CoTa2 (I4/mcm) by r²SCAN -> density of states at the Fermi level 0.80 per eV per atom
AlAu6Ba2Ga (C2/m) by r²SCAN -> density of states at the Fermi level 0.34 per eV per atom
Cr3Nb6O11 (P-3m1) by r2SCAN+U -> density of states at the Fermi level 0.22 per eV per atom
Au3Bi4O12 (Im-3) by r²SCAN -> density of states at the Fermi level 0.15 per eV per atom